At the PBEsol at r2SCAN's lattice level, an Al-for-Y substitution adjacent to a Ge-for-Y substitution (Al_Y–Ge_Y) in cubic yttria (charge -1, C1 symmetry) shows a ⟨d(Al–O)⟩ over 3 O neighbors of the defect Al of 1.844 angstrom.